Ta4Rh5 (#139)
functional: r²SCAN
interband ε2 (3 eV): 30
interband ε2 (5 eV): 14